DFT results

compound  symmetry  system  method  remark  result
YB4  P4/mbm  Ni at infinite dilution  r2SCAN  it replaces Y  heat of solution at saturation 2.12 eV; change of volume -0.6 Å³ per solute atom
LaZn2GaAl  Imm2  (001) surface, ending in half a plane of La over Ga  r2SCAN  -  work function 2.4 eV
(100)-oriented YCr4Al8 surface  I4/mmm  outermost layer YAl4, subsurface Al  r2SCAN  -  work function 4.3 eV
(120)-oriented ordered Ba0.8Sr0.2F2 surface  I4/m  outermost layer Ba4SrF10, subsurface Ba4SrF10  r2SCAN  -  outer atoms move out from slab middle (F) -0.06 Å; outer atoms move out from slab middle (Ba) -0.11 Å; outer atoms move out from slab middle (Sr) -0.27 Å
(010)-oriented Rb2PtAs2 surface  Cmcm  outermost layer Rb, subsurface 2 As, from the bulk band edges  r²SCAN+rVV10  The ionisation energy lies outside the usual range, so it may be wrong  ionization potential 1.4 eV
wurtzite GaN  -  As–H defect pair (As_N–H_i)  HSE06  -  net spin moment (charge +1) 0 μB; net spin moment (charge -1) 0 μB
(110)-oriented Sr3Ir4In4 surface  I-43m  outermost layer In, subsurface 2 Sr  r2SCAN  -  work function 3.4 eV
Ba2SrIr  Cmcm  -  r²SCAN+rVV10  -  exfoliation energy 44.7 meV/Å²; exfoliation energy 243 meV/atom; layer states at Fermi level 0.62 per eV per atom; layer work function 2.80 eV; layer thickness between outermost nuclei 4.45 Å